DFT results

LDA run on ordered Hf0.5Zr0.5Br1.5Cl1.5 (P31m, #157), at 1.5 GPa finished: calculated band gap = 0.00 eV